First-principles data

Within transition-state theory on r2SCAN+rVV10, the reaction [C6H4N3]* + Hf(NMe2)4 → NMe2* + [C6H4N3]Hf(NMe2)3 (Hf(NMe2)4 = tetrakis(dimethylamido)hafnium) at a full inhibitor layer of benzotriazole (bound by benzotriazole + OH* → C6H4N3* + H2O; 2.1 per nm²) on amorphous SiO2 with 4.1×10¹⁴ OH/cm² (10 Pa gas pressure, 1.45 nm² cell) (remark: not checked against measurements; an unconfirmed saddle; one patch of a glass that a learned potential made; the slab has a lower form; with estimated vibrations) is found to have a log10 of the prefactor of the reaction from the adsorbed state in s⁻¹ at 250 °C of 10.5 and a log10 of the rate constant from the adsorbed state in s⁻¹ at 250 °C of 2.9.